First-principles data

- Si$_3$H$_8$(ads) → SiH$_3$SiH$_2$(ads) + SiH$_3$(ads) on Si-terminated MoSi$_2$(112) (tetragonal phase) precovered with 9.7×10¹⁴ CO per cm², in-plane cell area 1.24 nm²: harmonic transition-state theory on optB88-vdW//rev-vdW-DF2 (remark: the same calculation in rev-vdW-DF2 missed its lab check on clean surfaces' barriers; the layer has a lower arrangement that the search missed; the surface itself rearranges; counts from the reactant's rearranged layer; may include a further rebuilding of the surface; only an estimate, as no saddle converged) decadic logarithm of the reactive sticking coefficient at 300 °C in the absence of blocking by the layer -22.1
- Ge-Ge bond of the germanium cluster model Ge(GeH$_3$)$_2$(OH)-GeH$_3$ undergoing oxidation by H$_2$O$_2$ plus NH$_3$ in aqueous solution, 3 additional explicit water molecules, 1 M preassociated etchant, stepwise oxidation: ωB97M-V/C-PCM//B3LYP-D4 (remark: this method missed its lab check; in ωB97M-V/SMD it lies below a neighboring minimum, so is no barrier from that side) ΔG at 25 °C from the separated reactants to the first transition state (Ge–O bond formation with hydrogen transfer) 41.0 kJ/mol
- P42/nmc tetragonal Hf$_{0.25}$Zr$_{0.75}$O$_2$, Mg on 6.25% of cation sites, compensating O vacancies on 3.12% of O sites, cell and ions relaxed to zero stress, single Zr$_{23}$Hf$_7$Mg$_2$O$_{62}$ SQS cell: DFT-LDA (remark: the same calculation in r2SCAN+rVV10 missed its lab check) direction-averaged clamped-strain static permittivity 37.9, lowest principal low-frequency permittivity at constant strain, electronic plus ionic 22.4, middle eigenvalue of the static dielectric tensor at fixed strain 43.3, greatest principal value of the static relative permittivity tensor at zero strain change 48.0
- HfN (space group Fm$\bar{3}$m, #225), brittle cleavage parallel to the (111) crystallographic plane, split across an interplanar gap of 1.31 Å, exposing nitrogen on one face and hafnium on the opposite face: r2SCAN meta-GGA (remark: r2SCAN probably overstates the clean faces' magnetism) rigid decohesion energy at an opening of 0.15 Å 0.194 J m-2, rigid decohesion energy at an opening of 0.3 Å 0.696 J m-2, rigid decohesion energy at an opening of 0.45 Å 1.392 J m-2, rigid decohesion energy at an opening of 0.6 Å 2.192 J m-2, rigid decohesion energy at an opening of 0.72 Å 2.865 J m-2, rigid decohesion energy at an opening of 0.8 Å 3.315 J m-2
- non-crystalline In–Ga–Zn oxide with [In]:[Ga]:[Zn] = 2:1:2, O atom (bonded to 3 In and 1 Zn; 2.74 Å from the defect) at interstitial H (charge -1; as H on metal; nearest metals Zn at 1.6 Å, Ga at 2.9 Å, In at 3.0 Å, Zn at 3.0 Å and In at 3.5 Å): LAK on r2SCAN geometries (remark: such values missed their lab check; a learned potential made the glass; usually not the lowest form at this charge) nuclear quadrupole coupling constant C_Q of ¹⁷O -2.59 MHz
- clean ($\bar{1}$11)-oriented monoclinic ZrO$_2$ surface, Zr atom (bonded to 4 N, and to 2 O of the surface) of intact adsorbed Zr(NMe2)4, areal coverage of 0.75 per square nanometer: PBEsol ΔSCF on r2SCAN+rVV10 geometries (remark: not checked against measurements; at best metastable, as a reacted form is lower; less sure for a transition metal in a compound) core-level Zr 3d5/2 binding-energy shift relative to Zr bonded to 4 N in gaseous Zr(NMe2)4 0.42 eV
- SiO$_2$/Si(001), O atom (bonded to 2 Si at 1.62 to 1.64 Å with an angle of 167°; 3.8 Å from the defect's centre; 1.1 Å into the amorphous SiO2 from the interface) at a Si dangling bond (backed by three Si, a model of the Pb1 centre) with added Br (charge 0; at the interface) in a stack: PBEsol ΔSCF on HSE06 geometries (remark: atoms' shifts narrowly missed their lab check; one small model of the interface) O 1s core-level shift with respect to the mean binding energy in the interior of a-SiO$_2$ without the defect -0.69 eV, oxygen 1s chemical shift excluding final-state screening, referred to the average photoemission line inside the amorphous SiO$_2$ film without the defect 0.22 eV, final-state contribution to the O 1s core-level shift relative to the mean line inside defect-free amorphous SiO$_2$ -0.91 eV
- antipolar o-Hf$_{0.5}$Zr$_{0.5}$O$_2$ (001) film (Pbca, freestanding, 5 cation layers thick), Miller indices referred to a 10.0 × 5.2 × 5.1 Å cell, alternating Hf and Zr planes, clean surface: one-shot HSE06 on r2SCAN+rVV10 orbitals and geometries (remark: not checked against measurements; it may have no barrier to the lower form; only metastable) E$_{surf}$ (mean of both faces) 1.8 J m-2, E − E(bulk monoclinic P21/c) 628.9 meV per cation
- the second transition state in the aqueous cleavage of the Hf-O bond of Hf(OH)3-OHf(OH)3 (a cluster model of HfO2) by HF, no further explicit waters, etchant at 1 mol/L, a path on which the metal first binds the new group; at this point: H transfer: ωB97M-V/SMD//B3LYP-D4 Hf(central)–O(leaving) Wiberg index 0.47, q$_{IAO}$(central Hf) 1.88 e, IAO atomic charge on the departing O atom -0.85 e
- GaN(10-10), with one OH on each top Ga and one H on each top N, band of the symmetric Ga-N stretch of NH bonded to three Ga (7 modes per cell), 1.0 nm² cell: r2SCAN+rVV10 d$_{avg}$ of the bonds involved in the stretching mode 1.944 Å, interatomic force constant along the bond axis, from the Cartesian Hessian 9.0 eV/Å²
- aminated monoclinic HfO2(001), with 3.8 bridging NH2 and 3.8 bridging OH per nm², C atom (in C6O6W; bonded to O and W; C-O 1.15 Å, C-W 2.02 Å) of reacted W(CO)6 (turned into C6H2NO6W (with NH2 from the slab, on Hf)), coverage 0.95 per nm²: PBEsol ΔSCF on r2SCAN+rVV10 geometries (remark: its lab check passed, but had no case like this; the surface is metastable, as it has a lower form; other products may be lower) E$_B$(C 1s) (adsorbate-free surface E$_{vac}$ = 0, calibrated to one experimental line) 290.86 eV
- silicon interstitial close to the SiO$_2$/Si$_3$N$_4$ interface, in a-Si$_3$N$_4$, 6.6 Å from interface 2, bonded to 4 N when q = +4 and to 1 H + 2 N + 1 Si when q = -2: r2SCAN meta-GGA (remark: one site in one model; the glass itself may hold the carrier; includes a wider rearrangement of the stack; its rebonding leaves an atom further out short of a bond; the defect moves or rebonds away from this site; not converged with the cell's size; the same calculation in HSE06 missed its lab check) (+4/+2) charge transition level above the VBM of amorphous Si$_3$N$_4$ 0.23 eV
- gas-phase dissociative ionization e⁻ + HiPr-fmd → CH3CHNHCHNCH(CH3)2 + CH3⁺ + 2 e⁻, parent molecule: N,N'-diisopropylformamidine: CCSD(T)//ωB97X-D3(BJ) reaction threshold energy from thermochemistry at 0 K 13.31 eV
- clean (110) surface of molybdenum, band of the scissor of CH2 bonded to three Mo (one mode per cell) at the reacting site after the step Me* → CH2* + H* (earlier: Me is adsorbed alone), in-plane cell area of 1.1 nm²: rev-vdW-DF2 (remark: not checked against measurements; the product may have lower forms) integrated IR absorption intensity per cell, polarised along the surface normal 6.2 km/mol
- the aqueous oxidation of the Si-Ge bond of SiH(GeH3)2-GeH3 (a cluster model of SiGe) by H2O2 with HF, 3 further explicit waters, etchant at 1 mol/L, its parts already together, multistep oxidation: LC-ωPBE-D3(BJ)/SMD//B3LYP-D4 (remark: this method missed its lab check; the change with temperature is unreliable; ωB97M-V's barriers for Ge and SiGe are far above those from measured etch rates) per-bond log10 TST rate (rate in s⁻¹) for 1 M preassociated etchant at T = 80 °C -12.2
- the reaction Ta(NH)I4* + H* → Ta(NH)I3* + HI* on N-terminated ε-TaN(10-11): harmonic transition-state theory on RPBE//rev-vdW-DF2 (remark: a pose with a barely broken bond is lower; a much lower path may exist) log10 of the reverse rate constant in s⁻¹ at 300 °C, per site at unit coverages 3.6
- the transition state of the gas-phase protolysis HfH(CH3O)3 + H2 → HfH2(CH3O)2 + CH3OH, singlet path: ωB97X-D3(BJ) interatomic distance R(H-O) of the incipient bond 1.20 Å, MBO of the forming H–O bond 0.41
- ScAl (space group Pm-3m), dissolved Sb, rich limits set by the pure elements or spontaneous vacancies, ignoring other compounds: RPBE on r2SCAN geometries (remark: the same calculation in r2SCAN missed its lab check; this route is in doubt) equilibrium activation energy for diffusion by the Al vacancy mechanism, relative to its most stable site (Sc-rich limit) 2.42 eV, activation energy for Al-vacancy-mediated diffusion at equilibrium under Al-rich conditions, referenced to the most stable site 3.28 eV
- TS2 for cleavage of the Al–O bond of the Al$_2$O$_3$ model cluster Al(OH)F(H$_2$O)-OAl(OH)$_2$(H$_2$O) by H$_3$PO$_4$ in water, 3 further explicit waters, etchant at 1 mol/L, a path on which the metal first binds the new group; at this point: Al-O breaks: B3LYP-D4/C-PCM r(Al–O_leaving) 3.005 Å, magnitude of the imaginary vibrational frequency 48 cm-1
- O vacancy near the interface of amorphous Al$_2$O$_3$ on single-layer MoS$_2$, 6.2 Å into the amorphous Al2O3 from interface 1, total charge +1, reaction: H in the O vacancy → the vacancy + H on a nearby anion: r2SCAN+rVV10 + harmonic transition-state theory (remark: one path at one site in one model; only H's modes are counted; no tunnelling; not checked against measurements) ratio of forward rate constants for H and D, k$_f$(H)/k$_f$(D), at 125 °C 1.6, ratio of forward rate constants for H and D, k$_f$(H)/k$_f$(D), at 400 °C 1.5, hydrogen/deuterium rate ratio of the back reaction at 125 °C 4.4, hydrogen/deuterium rate ratio of the back reaction at 400 °C 2.5
- SiGe (F-43m) with S replacing 3.12% of the Ge atoms (7.3×10²⁰ cm⁻³), alloy with chemical order, periodic uncharged dopants, r2SCAN-optimized lattice of the undoped material, site-symmetry group -43m, spin-orbit effects ignored: HSE06 on r2SCAN geometries (remark: not checked against measurements; another form is close in energy, and other methods may prefer it; its carriers are neither clearly free nor bound) energy separation of the L valley from the lowest conduction band minimum in the undoped crystal 0.427 eV
- Ga3AlP4 (space group P-43m), W on Al's site, an ordered alloy: r2SCAN meta-GGA r$_{min}$(W–P), charge state q = +1 2.37 Å, W displacement from the ideal lattice site, charge state +1 0.01 Å, r$_{min}$(W–P), charge state q = 0 2.35 Å, W displacement from the ideal lattice site, charge state 0 0.01 Å
- amorphous GaZnO_x (Ga/Zn = 1/1), Ga atom (bonded to 4 O at 1.80 to 1.86 Å), pristine structure from quench run 6: HSE06 on r2SCAN geometries (remark: such values missed their lab check; a learned potential made the glass) C_Q(⁷¹Ga) -11.1 MHz
- anatase (TiO$_2$), substitutional yttrium impurity at the titanium site, M$_{tot}$ = 2 μ_B at q = +1, M$_{tot}$ = 1 μ_B at q = 0: r2SCAN meta-GGA (remark: the same atoms are lower as another defect; the host itself traps this carrier about as well; this method missed its lab check) (+/0) charge transition level above the VBM 0.18 eV, (+/0) charge transition level below the CBM 2.34 eV